Relaxed structures from a DFT study of interstitial O near the interface of SiO2 on the polar faces of 4H-SiC (model 3)

They can include metastable forms and reference structures, such as a clean host or a free molecule. Learned potentials proposed many of the starting structures, and made any amorphous part.

A periodic cell (C91H8O63Si119), relaxed in r2SCAN:
281
Lattice="11.0972 0 0 -0.4268 11.089 0 -0.2774 0.1456 26.3739" pbc="T T T"
C 4.114 4.502 0.612
C 3.277 7.485 0.574
C 0.038 0.057 0.728
C 8.031 0.796 0.661
C 5.026 1.529 0.692
C 1.959 2.189 0.742
C 10.128 3.017 0.714
C 7.12 3.767 0.671
C 1.154 5.225 0.736
C 6.312 6.713 0.749
C 5.507 9.652 0.664
C 9.296 5.968 0.775
C 0.333 8.174 0.777
C 8.512 8.988 0.811
C 2.412 10.412 0.819
Si 3.715 2.755 1.232
Si 9.773 1.267 1.261
Si 6.734 2.03 1.304
Si 0.726 3.502 1.323
Si 8.843 4.244 1.303
Si 5.843 4.988 1.301
Si 2.863 5.745 1.263
Si 8.03 7.206 1.329
Si 5.014 7.945 1.287
Si 4.186 10.888 1.269
Si -0.106 6.458 1.355
Si 2.031 8.659 1.356
Si 10.232 9.45 1.393
Si 7.175 10.19 1.356
Si 1.625 0.546 1.602
C 9.735 1.276 3.187
C 6.731 2.021 3.192
C 3.727 2.761 3.16
C 0.752 3.499 3.218
C 8.857 4.236 3.201
C 5.862 4.982 3.189
C 2.888 5.732 3.173
C -0.093 6.459 3.239
C 8.022 7.216 3.217
C 5.015 7.942 3.186
C 2.046 8.666 3.246
C 7.17 10.164 3.229
C 4.173 10.888 3.186
C 10.184 9.426 3.271
C 1.62 0.542 3.394
Si 6.306 0.297 3.839
Si 8.445 2.509 3.826
Si 5.442 3.256 3.813
Si 2.464 4.001 3.82
Si 10.57 4.735 3.848
Si 7.582 5.475 3.827
Si 4.589 6.217 3.825
Si 6.73 8.432 3.837
Si 3.749 9.168 3.849
Si 3.35 1.046 3.875
Si 0.318 1.792 3.893
Si 1.615 6.944 3.861
Si 9.732 7.696 3.867
Si 0.775 9.885 3.932
Si 8.886 10.652 3.861
C 6.313 0.291 5.733
C 8.449 2.509 5.726
C 5.454 3.254 5.714
C 2.474 3.997 5.726
C 10.583 4.735 5.744
C 7.59 5.472 5.725
C 4.599 6.214 5.723
C 6.734 8.424 5.733
C 3.753 9.17 5.747
C 3.342 1.041 5.763
C 0.333 1.784 5.775
C 1.622 6.947 5.755
C 9.731 7.691 5.76
C 0.774 9.897 5.807
C 8.881 10.644 5.754
Si 6.737 2.019 6.344
Si 5.879 4.981 6.345
Si 1.625 0.549 6.395
Si 9.726 1.281 6.375
Si 3.755 2.77 6.364
Si 0.77 3.51 6.377
Si 8.876 4.24 6.351
Si 2.9 5.718 6.37
Si -0.084 6.459 6.38
Si 8.02 7.196 6.361
Si 5.028 7.933 6.366
Si 2.056 8.665 6.4
Si 10.156 9.411 6.402
Si 7.169 10.145 6.363
Si 4.185 10.89 6.377
C 6.739 2.013 8.228
C 3.752 2.767 8.247
C 8.888 4.242 8.235
C 5.881 4.98 8.235
C 8.03 7.196 8.247
C 1.625 0.548 8.288
C 9.734 1.275 8.251
C 0.78 3.507 8.267
C 2.902 5.718 8.262
C -0.074 6.465 8.271
C 5.03 7.928 8.258
C 2.057 8.667 8.289
C 10.164 9.412 8.293
C 7.175 10.134 8.252
C 4.182 10.885 8.261
Si 7.174 3.747 8.836
Si -0.087 0.052 8.919
Si 8.027 0.776 8.858
Si 5.023 1.53 8.871
Si 2.06 2.276 8.914
Si 10.165 2.998 8.87
Si 4.172 4.483 8.888
Si 1.201 5.232 8.908
Si 9.315 5.973 8.881
Si 6.327 6.706 8.871
Si 3.329 7.432 8.921
Si 0.352 8.184 8.93
Si 8.461 8.907 8.914
Si 5.466 9.65 8.885
Si 2.476 10.395 8.91
C 8.026 0.763 10.731
C 7.181 3.747 10.703
C 5.017 1.527 10.757
C 2.067 2.281 10.823
C 10.171 2.988 10.751
C 4.168 4.482 10.784
C 1.201 5.233 10.809
C 9.334 5.977 10.772
C 6.34 6.707 10.754
C 3.328 7.426 10.835
C 0.367 8.191 10.84
C 8.478 8.895 10.828
C 5.469 9.642 10.774
C 2.475 10.397 10.803
C -0.516 11.145 10.828
Si 6.745 2.013 11.289
Si 8.9 4.238 11.316
Si 5.896 4.978 11.316
Si 1.63 0.551 11.434
Si 9.693 1.287 11.415
Si 0.764 3.51 11.411
Si 5.051 7.912 11.408
Si 7.183 10.133 11.388
Si 4.189 10.881 11.389
Si 3.782 2.772 11.47
Si 2.897 5.696 11.48
Si -0.063 6.467 11.457
Si 8.041 7.155 11.452
Si 2.072 8.687 11.484
Si 10.188 9.416 11.479
C 6.744 1.988 13.103
C 8.928 4.246 13.139
C 5.881 4.982 13.134
C 1.635 0.584 13.319
C 9.649 1.298 13.342
C 0.737 3.517 13.291
C 5.063 7.882 13.291
C 7.187 10.117 13.273
C 4.211 10.87 13.268
C 2.894 5.676 13.447
C -0.037 6.475 13.372
C 8.045 7.115 13.398
C 2.104 8.712 13.418
C 10.215 9.427 13.405
C 3.817 2.777 13.454
Si 6.347 0.317 13.758
Si 0.274 1.795 13.84
Si 3.388 1.018 13.923
Si 8.312 2.643 13.873
Si 5.672 3.294 13.898
Si 10.537 4.755 13.889
Si 7.561 5.258 13.896
Si 4.662 6.135 13.887
Si 6.769 8.375 13.892
Si 8.877 10.637 13.912
Si 2.413 3.914 14.05
Si 1.667 6.992 14.034
Si 9.754 7.679 14.008
Si 3.865 9.152 13.966
Si 0.838 9.985 14.057
C 7.187 3.722 15.119
O 6.362 0.496 15.373
O 0.114 1.879 15.447
O 3.442 0.846 15.549
O 10.226 4.838 15.52
O 4.89 5.921 15.503
H 9.775 7.667 15.488
O 6.702 8.384 15.525
O 4.174 9.12 15.611
O 8.969 10.342 15.565
O 2.068 3.646 15.684
O 1.754 7.201 15.671
O 1.05 10.235 15.704
H 7.18 3.716 16.204
O 8.824 0.269 16.431
Si 1.023 2.657 16.524
Si 5.495 8.779 16.533
Si 2.41 0.17 16.599
Si 7.194 0.232 16.705
Si 10.511 4.888 17.112
Si 4.707 6.041 17.099
Si 1.844 6.779 17.231
O 1.711 1.452 17.337
O 6.079 10.027 17.4
O 0.009 3.435 17.516
O 0.578 5.884 17.519
O 3.162 5.903 17.49
O 5.219 7.528 17.523
O 7.131 1.56 17.599
O 2.725 10.56 17.842
O 5.456 4.845 17.88
O 9.309 5.487 18.028
O 1.791 7.884 18.412
Si 7.268 1.813 19.163
Si 5.562 4.251 19.386
O 10.47 7.651 19.443
O 6.908 3.355 19.474
Si 9.583 6.271 19.453
Si 2.541 10.566 19.454
Si 0.872 8.245 19.714
O 8.747 1.529 19.768
O 4.317 3.298 19.798
O 1.103 9.862 19.824
O 6.235 0.783 19.877
O 8.111 6.649 20
O 3.763 9.636 19.981
O 3.043 0.962 20.119
O 10.382 5.185 20.375
O 5.72 5.499 20.393
O 5.965 8.118 20.529
Si 6.711 6.711 20.799
Si 3.729 2.225 20.881
Si 4.73 8.998 21.1
O 1.348 7.665 21.165
Si 8.938 1.65 21.372
Si 6.105 0.68 21.499
O 9.357 3.146 21.748
O 2.704 3.011 21.837
Si 10.253 4.477 21.821
O 4.886 1.666 21.884
O 5.377 10.242 21.933
O 10.046 0.636 21.955
O 3.84 8.024 22.023
O 7.514 1.243 22.07
O 2.682 5.665 22.098
Si 2.444 7.257 22.287
O 7.032 6.535 22.38
O 0.55 4.176 22.555
Si 2.156 4.257 22.694
O 9.472 5.512 22.751
O 8.763 9.63 23.25
Si 8.146 6.049 23.432
Si 9.497 11.066 23.42
O 2.021 7.599 23.854
O -0.121 11.069 24.074
O 2.613 4.223 24.263
O 8.672 7.287 24.312
Si 8.076 8.755 24.424
O 9.029 0.822 24.457
O 7.582 5.014 24.502
O 6.469 8.654 24.521
O 5.19 4.018 24.628
O 7.202 2.471 24.656
O 4.086 6.384 24.746
O 3.974 9.103 24.668
O 5.943 11.143 24.67
Si 3.183 7.721 25.036
Si 3.876 4.808 25.12
Si 7.598 1.013 25.183
Si 6.696 3.877 25.198
Si 5.386 9.695 25.182
Si 0.823 0.403 25.541
O 1.37 1.973 25.694
O 8.564 9.448 25.791
O 1.743 10.55 25.766
H 4.753 1.661 25.967
H 9.888 3.184 25.989
H 0.828 5.365 26.01
H 6.053 6.851 26.028
H 9.057 6.131 26.06
H 0.055 8.33 26.053

A periodic cell (C91H8O63Si119, charge -1, net moment 1 μB), relaxed in r2SCAN:
281
Lattice="11.0972 0 0 -0.4268 11.089 0 -0.2774 0.1456 26.3739" pbc="T T T"
C 4.118 4.494 0.595
C 3.27 7.482 0.583
C 0.033 0.053 0.735
C 8.027 0.788 0.658
C 5.025 1.525 0.687
C 1.954 2.183 0.74
C 10.126 3.013 0.715
C 7.131 3.765 0.663
C 1.151 5.221 0.732
C 6.308 6.709 0.747
C 5.503 9.645 0.667
C 9.294 5.968 0.777
C 0.33 8.173 0.778
C 8.505 8.982 0.806
C 2.41 10.41 0.828
Si 3.712 2.752 1.224
Si 9.767 1.263 1.261
Si 6.734 2.028 1.297
Si 0.722 3.498 1.324
Si 8.845 4.243 1.307
Si 5.845 4.981 1.291
Si 2.863 5.738 1.257
Si 8.025 7.204 1.331
Si 5.008 7.94 1.291
Si 4.185 10.884 1.271
Si -0.108 6.456 1.354
Si 2.026 8.657 1.363
Si 10.225 9.446 1.393
Si 7.17 10.184 1.357
Si 1.62 0.543 1.607
C 9.728 1.276 3.187
C 6.725 2.022 3.186
C 3.721 2.76 3.153
C 0.745 3.498 3.217
C 8.853 4.237 3.202
C 5.857 4.98 3.182
C 2.883 5.729 3.168
C -0.099 6.459 3.238
C 8.015 7.216 3.216
C 5.008 7.94 3.187
C 2.038 8.666 3.25
C 7.163 10.163 3.228
C 4.167 10.888 3.187
C 10.175 9.425 3.27
C 1.613 0.543 3.396
Si 6.3 0.298 3.839
Si 8.438 2.51 3.827
Si 5.436 3.256 3.811
Si 2.458 4 3.82
Si 7.575 5.475 3.827
Si 4.583 6.215 3.824
Si 6.722 8.432 3.839
Si 3.343 1.048 3.877
Si 0.31 1.793 3.896
Si 10.563 4.736 3.851
Si 1.609 6.943 3.863
Si 9.725 7.696 3.869
Si 3.742 9.169 3.853
Si 0.766 9.886 3.935
Si 8.878 10.653 3.862
C 6.303 0.295 5.731
C 8.437 2.513 5.725
C 5.444 3.256 5.71
C 2.465 4 5.723
C 10.573 4.739 5.743
C 7.578 5.476 5.723
C 4.589 6.217 5.72
C 6.723 8.428 5.731
C 3.743 9.174 5.747
C 3.332 1.046 5.762
C 0.323 1.788 5.775
C 1.613 6.95 5.755
C 9.721 7.695 5.757
C 0.763 9.901 5.806
C 8.87 10.648 5.752
Si 6.725 2.023 6.348
Si 5.868 4.984 6.348
Si 1.615 0.553 6.401
Si 9.715 1.286 6.378
Si 3.745 2.773 6.368
Si 0.76 3.514 6.38
Si 8.864 4.244 6.354
Si 2.89 5.72 6.372
Si -0.095 6.464 6.384
Si 8.009 7.2 6.362
Si 5.017 7.937 6.369
Si 2.044 8.671 6.405
Si 10.145 9.415 6.405
Si 7.158 10.149 6.366
Si 4.175 10.895 6.381
C 9.72 1.283 8.249
C 6.723 2.02 8.227
C 3.74 2.772 8.248
C 8.872 4.25 8.233
C 5.867 4.984 8.233
C 8.016 7.203 8.241
C 7.161 10.142 8.249
C 1.613 0.555 8.29
C 0.767 3.515 8.265
C 2.888 5.724 8.259
C -0.089 6.474 8.27
C 5.015 7.935 8.254
C 2.042 8.677 8.289
C 10.149 9.42 8.289
C 4.169 10.894 8.26
Si 7.159 3.75 8.844
Si 10.996 0.06 8.923
Si 8.011 0.785 8.862
Si 5.01 1.536 8.883
Si 2.047 2.285 8.919
Si 10.151 3.009 8.87
Si 4.157 4.49 8.895
Si 1.186 5.242 8.912
Si 9.299 5.983 8.884
Si 6.313 6.712 8.871
Si 3.311 7.439 8.922
Si 0.335 8.197 8.937
Si 8.446 8.915 8.916
Si 5.45 9.66 8.889
Si 2.467 10.403 8.922
C 8.008 0.776 10.727
C 10.155 3.005 10.742
C 7.164 3.749 10.708
C 6.321 6.714 10.743
C -0.105 0.069 10.823
C 5.001 1.534 10.769
C 2.051 2.294 10.822
C 4.148 4.491 10.787
C 1.182 5.25 10.806
C 9.313 5.99 10.768
C 3.303 7.436 10.823
C 0.343 8.211 10.843
C 8.46 8.905 10.82
C 5.451 9.654 10.768
C 2.468 10.409 10.815
Si 6.727 2.014 11.314
Si 8.883 4.251 11.319
Si 5.879 4.986 11.319
Si 1.616 0.563 11.438
Si 9.677 1.304 11.409
Si 0.747 3.526 11.41
Si 5.027 7.922 11.395
Si 7.167 10.143 11.389
Si 4.186 10.888 11.427
Si 3.766 2.779 11.485
Si 2.877 5.711 11.487
Si -0.087 6.486 11.459
Si 8.016 7.169 11.457
Si 2.053 8.697 11.494
Si 10.157 9.436 11.494
C 6.722 1.986 13.131
C 8.909 4.266 13.139
C 5.861 4.989 13.13
C 5.028 7.889 13.242
C 7.175 10.123 13.242
C 1.618 0.599 13.312
C 9.635 1.322 13.309
C 0.721 3.537 13.284
C 4.214 10.877 13.316
C 2.87 5.695 13.45
C -0.07 6.501 13.365
C 8.009 7.133 13.398
C 2.073 8.724 13.413
C 10.169 9.463 13.426
C 3.797 2.783 13.47
Si 6.365 0.305 13.834
Si 0.252 1.811 13.822
Si 3.374 1.014 13.945
Si 8.297 2.66 13.868
Si 5.658 3.307 13.91
Si 10.521 4.779 13.883
Si 7.537 5.28 13.897
Si 4.648 6.165 13.878
Si 6.71 8.396 13.886
Si 8.827 10.681 13.949
Si 1.634 7.012 14.041
Si 9.713 7.705 14.01
Si 3.845 9.133 14.007
Si 0.802 9.997 14.041
Si 2.396 3.932 14.052
C 7.18 3.741 15.122
O 6.598 0.409 15.448
O 0.08 1.899 15.428
O 10.242 4.875 15.515
O 4.9 5.945 15.473
H 9.727 7.698 15.492
O 6.569 8.445 15.473
O 3.393 0.815 15.568
O 4.106 8.993 15.602
O 8.68 10.762 15.58
O 2.039 3.662 15.682
O 1.655 7.203 15.678
O 0.945 10.259 15.681
H 7.186 3.737 16.208
Si 0.992 2.667 16.511
Si 7.356 11.047 16.495
Si 2.326 0.154 16.596
Si 5.517 8.982 16.696
Si 10.527 4.9 17.106
Si 4.768 6.143 17.069
Si 1.848 6.795 17.237
O 1.674 1.468 17.324
O 8.033 1.26 17.431
O 6.959 9.774 17.383
O -0.039 3.422 17.501
O 3.214 6.001 17.458
O 5.345 7.558 17.534
O 4.852 10.236 17.547
O 0.639 5.823 17.561
O 5.479 4.884 17.795
O 2.456 10.453 17.86
O 9.32 5.513 18.001
O 1.752 7.871 18.446
Si 7.636 1.684 18.915
O 7.009 3.175 18.968
Si 5.691 4.09 19.174
Si 9.579 6.244 19.447
O 10.457 7.618 19.487
Si 2.471 10.507 19.466
O 4.431 3.151 19.589
O 6.59 0.675 19.652
O 9.006 1.684 19.795
Si 0.855 8.201 19.762
O 1.061 9.808 19.949
O 8.121 6.631 19.999
O 3.702 9.595 20.002
O 2.994 0.933 20.061
O 10.357 5.119 20.347
O 5.938 5.168 20.361
O 5.813 7.83 20.51
Si 3.825 2.159 20.726
Si 6.717 6.521 20.776
Si 4.731 8.918 21.037
Si 6.287 0.579 21.243
O 1.34 7.569 21.192
Si 9.033 1.699 21.398
O 5.022 1.512 21.61
O 5.581 10.14 21.707
O 2.93 3.031 21.756
Si 10.337 4.481 21.828
O 9.394 3.177 21.913
O 10.116 0.658 21.994
O 7.591 1.21 21.981
O 2.813 5.68 22.108
O 3.808 8.114 22.095
Si 2.463 7.253 22.31
O 0.692 4.141 22.429
O 7.084 6.375 22.361
Si 2.297 4.235 22.616
O 9.645 5.577 22.777
O 8.737 9.631 23.248
Si 8.241 5.997 23.411
Si 9.495 11.055 23.429
O 2 7.571 23.876
O -0.133 11.018 24.104
O 2.698 4.174 24.208
O 8.644 7.274 24.301
Si 8.049 8.74 24.41
O 9.025 0.821 24.46
O 7.764 4.909 24.484
O 6.441 8.623 24.514
O 5.273 4.122 24.601
O 7.143 2.429 24.654
O 3.947 9.11 24.69
O 5.946 11.107 24.661
O 4.079 6.399 24.757
Si 3.163 7.723 25.048
Si 3.91 4.815 25.098
Si 7.587 0.989 25.177
Si 6.756 3.877 25.183
Si 5.374 9.676 25.184
Si 0.816 0.391 25.551
O 1.359 1.965 25.692
O 8.538 9.433 25.78
O 1.741 10.548 25.777
H 4.754 1.654 25.962
H 9.882 3.183 25.99
H 0.824 5.361 26.007
H 6.049 6.855 26.026
H 9.05 6.129 26.062
H 0.054 8.33 26.054

A periodic cell (C91H8O63Si119, charge -1, net moment 1 μB), relaxed in r2SCAN:
281
Lattice="11.0972 0 0 -0.4268 11.089 0 -0.2774 0.1456 26.3739" pbc="T T T"
C 4.119 4.501 0.601
C 3.272 7.488 0.578
C 0.035 0.058 0.735
C 8.028 0.794 0.659
C 5.026 1.531 0.688
C 1.955 2.189 0.74
C 10.126 3.018 0.714
C 7.129 3.769 0.665
C 1.152 5.227 0.732
C 6.31 6.714 0.749
C 5.504 9.651 0.665
C 9.295 5.974 0.775
C 0.331 8.179 0.778
C 8.508 8.985 0.806
C 2.412 10.415 0.828
Si 3.713 2.757 1.226
Si 9.769 1.269 1.262
Si 6.734 2.033 1.299
Si 0.723 3.504 1.324
Si 8.845 4.249 1.306
Si 5.846 4.987 1.295
Si 2.863 5.745 1.258
Si 8.027 7.209 1.332
Si 5.01 7.946 1.289
Si 4.186 10.89 1.271
Si -0.108 6.462 1.354
Si 2.028 8.662 1.361
Si 10.226 9.451 1.394
Si 7.172 10.189 1.354
Si 1.622 0.549 1.607
C 9.729 1.282 3.187
C 6.726 2.027 3.187
C 3.721 2.766 3.154
C 0.746 3.505 3.217
C 8.854 4.243 3.201
C 5.858 4.986 3.184
C 2.883 5.736 3.168
C -0.098 6.465 3.238
C 8.016 7.222 3.217
C 5.009 7.947 3.186
C 2.039 8.671 3.248
C 7.165 10.168 3.227
C 4.168 10.894 3.186
C 10.176 9.431 3.27
C 1.613 0.549 3.397
Si 6.301 0.304 3.838
Si 8.439 2.516 3.827
Si 5.436 3.262 3.811
Si 2.457 4.007 3.82
Si 7.576 5.481 3.829
Si 4.583 6.221 3.824
Si 6.723 8.438 3.839
Si 3.343 1.054 3.877
Si 0.311 1.799 3.897
Si 10.564 4.742 3.851
Si 1.61 6.95 3.863
Si 9.726 7.702 3.87
Si 3.742 9.174 3.852
Si 0.767 9.892 3.935
Si 8.879 10.659 3.863
C 6.303 0.301 5.73
C 8.439 2.519 5.724
C 5.444 3.262 5.709
C 2.463 4.007 5.723
C 10.573 4.746 5.745
C 7.58 5.482 5.723
C 4.588 6.223 5.719
C 6.724 8.434 5.731
C 3.741 9.18 5.746
C 3.33 1.052 5.761
C 0.323 1.795 5.775
C 1.613 6.957 5.754
C 9.722 7.702 5.759
C 0.763 9.908 5.807
C 8.871 10.654 5.753
Si 6.726 2.03 6.345
Si 5.868 4.99 6.345
Si 1.613 0.56 6.401
Si 9.716 1.292 6.379
Si 3.743 2.781 6.365
Si 0.759 3.521 6.382
Si 8.865 4.25 6.354
Si 2.889 5.727 6.372
Si -0.093 6.471 6.386
Si 8.01 7.207 6.364
Si 5.016 7.942 6.367
Si 2.043 8.676 6.406
Si 10.146 9.422 6.408
Si 7.159 10.156 6.365
Si 4.173 10.901 6.378
C 6.725 2.028 8.223
C 3.737 2.781 8.244
C 8.874 4.255 8.233
C 5.866 4.992 8.227
C 8.018 7.21 8.243
C 7.162 10.149 8.248
C 1.609 0.562 8.291
C 9.721 1.288 8.251
C 0.765 3.522 8.268
C 2.887 5.731 8.259
C -0.086 6.483 8.273
C 5.014 7.94 8.251
C 2.039 8.682 8.291
C 10.15 9.427 8.295
C 4.166 10.9 8.255
Si 7.158 3.762 8.839
Si 10.993 0.066 8.932
Si 8.012 0.793 8.861
Si 5.009 1.546 8.87
Si 2.045 2.291 8.92
Si 10.15 3.012 8.877
Si 4.157 4.498 8.891
Si 1.185 5.247 8.916
Si 9.304 5.987 8.883
Si 6.312 6.718 8.867
Si 3.31 7.446 8.922
Si 0.334 8.204 8.948
Si 8.448 8.923 8.919
Si 5.449 9.666 8.881
Si 2.462 10.409 8.917
C 8.007 0.785 10.727
C 5 1.548 10.748
C 7.162 3.767 10.701
C 6.323 6.722 10.738
C -0.111 0.075 10.838
C 2.049 2.298 10.823
C 10.151 3.003 10.752
C 4.15 4.5 10.781
C 1.182 5.252 10.812
C 9.324 5.993 10.764
C 3.301 7.442 10.824
C 8.46 8.915 10.825
C 5.447 9.661 10.757
C 2.459 10.415 10.806
C 0.342 8.219 10.865
Si 6.725 2.033 11.294
Si 8.882 4.258 11.318
Si 5.875 5 11.324
Si 1.611 0.568 11.444
Si 9.669 1.303 11.434
Si 0.743 3.526 11.417
Si 8.027 7.169 11.439
Si 5.027 7.928 11.388
Si 7.158 10.153 11.381
Si 4.177 10.904 11.389
Si 3.766 2.79 11.473
Si 2.879 5.715 11.487
Si -0.08 6.489 11.476
Si 2.058 8.707 11.504
Si 10.153 9.447 11.521
C 6.719 2.013 13.104
C 8.907 4.271 13.136
C 5.854 5.009 13.14
C 5.036 7.895 13.238
C 7.148 10.136 13.238
C 1.612 0.601 13.322
C 0.714 3.531 13.291
C 4.197 10.907 13.256
C 9.618 1.314 13.356
C 3.797 2.795 13.446
C 2.874 5.693 13.436
C -0.053 6.502 13.394
C 8.032 7.13 13.354
C 2.096 8.737 13.432
C 10.161 9.474 13.477
Si 6.327 0.34 13.784
Si 0.245 1.807 13.848
Si 6.737 8.384 13.831
Si 3.371 1.034 13.918
Si 8.286 2.67 13.873
Si 5.653 3.321 13.902
Si 10.517 4.772 13.891
Si 7.537 5.289 13.892
Si 4.637 6.176 13.905
Si 2.398 3.932 14.043
Si 9.715 7.697 14.02
Si 3.893 9.184 13.975
Si 8.777 10.671 14.005
Si 1.671 7.014 14.06
Si 0.819 10.001 14.07
C 7.169 3.749 15.119
O 6.458 0.54 15.397
O 6.732 8.348 15.428
O 3.432 0.849 15.54
O 0.1 1.873 15.46
O 10.205 4.81 15.516
O 4.827 6.047 15.508
H 9.699 7.662 15.502
O 4.348 9.218 15.536
O 8.46 10.671 15.633
O 2.059 3.635 15.665
O 1.821 7.205 15.689
O 1.021 10.253 15.715
H 7.163 3.752 16.204
Si 1.034 2.651 16.523
Si 7.089 11.026 16.468
Si 2.417 0.164 16.599
Si 5.58 8.598 16.597
Si 10.53 4.884 17.099
Si 4.767 6.159 17.16
Si 1.937 6.706 17.242
O 1.722 1.448 17.337
O 6.315 9.886 17.322
O 6.212 7.107 17.426
O 7.889 1.14 17.475
O 0.033 3.437 17.52
O 3.184 5.738 17.479
O 0.582 5.905 17.458
O 4.363 7.862 17.526
O 5.389 4.755 17.783
O 2.716 10.524 17.829
O 9.33 5.455 18.031
O 1.842 7.784 18.459
Si 7.564 1.621 18.955
O 6.992 3.126 19.006
Si 5.671 4.054 19.18
Si 9.624 6.233 19.446
O 10.5 7.613 19.443
Si 2.557 10.504 19.438
O 6.505 0.635 19.709
O 4.446 3.115 19.69
Si 0.907 8.174 19.719
O 8.962 1.582 19.785
O 1.133 9.79 19.83
O 8.185 6.628 20.039
O 3.807 9.616 19.973
O 3.013 0.904 20.101
O 5.962 5.176 20.32
O 10.43 5.136 20.359
O 5.862 7.835 20.479
Si 3.822 2.124 20.803
Si 6.749 6.512 20.752
Si 4.773 8.893 21.04
O 1.345 7.604 21.191
Si 6.263 0.547 21.317
Si 9.022 1.672 21.385
O 4.993 1.46 21.715
O 2.905 2.993 21.816
O 9.378 3.169 21.837
Si 10.336 4.466 21.821
O 5.598 10.098 21.774
O 10.12 0.66 21.999
O 7.587 1.195 22
O 2.767 5.658 22.104
O 3.825 8.069 22.056
Si 2.463 7.242 22.297
O 7.067 6.366 22.351
O 0.665 4.102 22.472
Si 2.269 4.217 22.645
O 9.618 5.542 22.77
O 8.738 9.639 23.249
Si 8.225 5.993 23.4
Si 9.499 11.059 23.435
O 2.015 7.576 23.864
O -0.127 11.021 24.105
O 2.679 4.187 24.234
O 8.652 7.275 24.275
Si 8.056 8.739 24.407
O 9.034 0.827 24.468
O 7.737 4.93 24.493
O 6.45 8.624 24.523
O 5.258 4.104 24.608
O 7.154 2.438 24.654
O 3.957 9.11 24.678
O 5.955 11.111 24.66
O 4.088 6.399 24.756
Si 3.172 7.725 25.041
Si 3.906 4.818 25.107
Si 7.593 0.996 25.179
Si 6.747 3.879 25.186
Si 5.381 9.68 25.182
Si 0.82 0.395 25.552
O 1.361 1.969 25.693
O 8.552 9.424 25.78
O 1.745 10.553 25.777
H 4.755 1.66 25.963
H 9.884 3.187 25.99
H 0.824 5.367 26.007
H 6.052 6.857 26.028
H 9.05 6.137 26.059
H 0.054 8.336 26.054
